Simulation summary

HISS gives a-Al$_2$O$_3$/a-InGa$_3$Zn$_2$O$_8$ interface with a nearby oxygen vacancy (5.2 Å into the amorphous Al2O3 from interface 1, total charge +2, reaction: H in the O vacancy + H on a nearby anion → the vacancy + H2) (remark: one path at one site in one model; the H2 is bound to the site; the reactants have a lower arrangement; the products have a lower arrangement; not checked against measurements) an energy of reaction (final minus initial state) of 1.12 eV.

r2SCAN+rVV10 gives normal Zn-O bond near the interface of a-SiO$_2$ on a-InGaZnO$_4$ (0.6 Å into the amorphous SiO2 from interface 1, total charge 0, reaction: among the atoms of Zn-O + NH3, a step that breaks In-O, In-O, Zn-O, Zn-O, Zn-O, Si-N and N-H and forms In-O, Zn-N, Zn-O, Zn-N and O-H) (remark: one path at one site in one model; may include a change elsewhere in the stack; not checked against measurements) an energy of reaction (final minus initial state) of 2.31 eV.